Computed values

DFT (LDA) gives the $\mathrm{Re_{V}}$ defect in A15 AuV$_3$ (1 of 24 replaced) (remark: doubtful: it includes the strain energy of another functional's geometry) a ΔE$_{sub}$ of 0.4 eV.